Calculated properties

DFT (r2SCAN) gives orthorhombic Ag₃VS₄ (space group Pmn2₁) an ε_inf of 10.0, an ionic contribution to the dielectric constant of 3.50, a n of 3.17, a double refraction of 0.122, a sub-bandgap reflectance of 0.271 and an electronic polarizability of 31.7 Å³ per formula unit.
DFT (r2SCAN) predicts that M-NdTaO₄ has an isochoric specific heat capacity (298 K) of 0.295 J/(g K).
r²SCAN+U predicts that mullite-type LaMn₂O₅ (at T = 600 K) has a phonon thermal conductivity along the a axis of 4.1 W/(m K), a phonon thermal conductivity along b of 5.6 W/(m K) and a lattice thermal conductivity κl in the c direction of 6.3 W/(m K).
DFT (r2SCAN) predicts that monoclinic GdWO₄Cl (space group C2/m) (remark: without LO-TO splitting) has a top zone-centre optical mode of 996 1/cm.